[DFT-r2SCAN] orthorhombic CeVN2 [Pmmn]: bulk modulus = 198 GPa
[DFT-r2SCAN] SmTh3N4 [Pm-3m]: bulk modulus = 181 GPa
[r2SCAN+U] monoclinic Li2Ni3AlO6 [C2]: bulk modulus = 165 GPa
[DFT-r2SCAN] orthorhombic Y2Ir3Si5 [Ibam]: bulk modulus = 176 GPa
[DFT-PBEsol] tetragonal TiTa8 [I4/mmm]: bulk modulus = 197 GPa
[r2SCAN+U] trigonal Ca24Co5RhO36 [P-3]: bulk modulus = 124 GPa
[DFT-r2SCAN] trigonal AgAuSc2O4 [P-3m1]: bulk modulus = 143 GPa
[r2SCAN+rVV10] BiInS3 [P21/m]: bulk modulus = 41 GPa